DFT results

Q: What does LAK on r2SCAN geometries give for an H atom (neighbours Ga at 1.54 Å (which has 3 O); nearest O at 2.66 and 2.69 Å; H at 2.20 Å) at an O vacancy holding two H (charge 0; as two H on metals; the missing O was bonded to 2 Ga and 1 Zn; nearest metals Ga at 1.8 Å, Ga at 2.1 Å, Zn at 2.1 Å, Ga at 3.5 Å and Zn at 3.7 Å) in a-GaZnO (Ga:Zn = 1:1) (remark: such values missed their lab check, which had only other elements; a learned potential made the glass)?
A: The ²H quadrupole coupling C_Q (eQV_zz/h) is 0.081 MHz and the EFG tensor asymmetry is 0.06.

Q: What does HSE06 on r2SCAN geometries give for an H atom (neighbours Ga at 1.57 Å (which has 3 O); nearest O at 2.73 and 2.74 Å) at interstitial H (charge -1; as H on metal; nearest metals Ga at 1.6 Å, Ga at 2.7 Å, Zn at 2.8 Å, Zn at 3.0 Å and Ga at 3.0 Å) in amorphous Ga-Zn oxide (Ga:Zn = 2:1) (remark: such values missed their lab check, which had only other elements; a learned potential made the glass; usually not the lowest form at this charge; includes a lasting rearrangement of the glass)?
A: The ²H quadrupole coupling C_Q (eQV_zz/h) is 0.071 MHz and the EFG tensor asymmetry is 0.07.

Task: estimate the HSE06 on r2SCAN geometries result for an H atom (neighbours Zn at 1.84 Å (which has 3 O), Zn at 1.88 Å (3 O), In at 2.08 Å (5 O); nearest O at 2.89 and 3.02 Å) at an O vacancy holding two H (charge +2; as one H on metal and a hydroxyl; the missing O was bonded to 1 In and 2 Zn; nearest metals Zn at 1.9 Å, Zn at 2.0 Å, In at 2.1 Å, In at 3.3 Å and Ga at 3.4 Å) in amorphous InGaZnO_x (In/Ga/Zn molar ratio 3/1/2) (remark: such values missed their lab check, which had only other elements; a learned potential made the glass).
Answer: ²H quadrupole coupling C_Q (eQV_zz/h) -0.032 MHz and EFG tensor asymmetry 0.44